Computed values

| compound | space group | method | total (electronic + ionic) dielectric constant |
|---|---|---|---|
| SrCuSF | #129 | DFT-PBEsol | 13.0 |
| Sc2InGa3N6 | #164 | DFT-PBEsol | 45.0 |